compound & method & remark & result \\
\hline
I-42d AgInSe2(110) on I4/m Ba2CaWO6(112) & r2SCAN+rVV10 & - & interface separation energy 0.75 J/m^2; minimum interfacial distance 2.08 Å; interface dipole potential 1.36 eV \\
amorphous SiO$_2$/largely crystalline HfO$_2$ with a layer of Dy-Zr oxide containing 75% Dy and 25% Zr & DFT (r2SCAN) & a learned potential made the glass & threshold voltage shift -0.361 V; added thickness 2.553 Å; relative energy per cation (crystalline oxide = 0) -0.005 eV \\
I41/amd Zr9S2(001) on P2/c ScTaO4(010) & r2SCAN+rVV10 & - & minimum interfacial distance 2.18 Å; interface dipole potential 0.20 eV \\
CaMoO$_4$(112)/PbSe(111) junction & r2SCAN+rVV10 with HSE06 band edges & - & hole barrier from CaMoO$_4$ into PbSe -4.58 eV \\